First-principles data

At the GGA-PBEsol level, Ca1 La2 O6 Rh1 (space group No. 148) shows a net spin moment of 0.1 μB/atom.
At the r²SCAN level, Al substituting for Fe (next to 8 Co and 6 Fe) in Fe6Co5Pt (space group P-3m1) (1 in 18) shows an energy of substitution of -0.8 eV.
According to HISS, a (110)-oriented surface of Al1 Ir1 Mn1 Nb1 (space group No. 216) (10.7 Å thick film) (remark: doubtful) has a conduction band minimum below the vacuum level of 4.6 eV.
According to PET-OMat-S (machine-learned potential), NiCuF6 (space group R-3) has a frequency of the lowest Γ-point optical mode (negative values denote imaginary frequencies) of 130.8 cm-1.